orthorhombic B4Ir3Ru3Th2 (Imm2, orthorhombic) was studied in r²SCAN, where its formation enthalpy equals -0.7 eV per atom. Within r2SCAN+rVV10, tetragonal AgGaGeSe4 (I-4, tetragonal) is found to have a formation enthalpy of -0.4 eV per atom.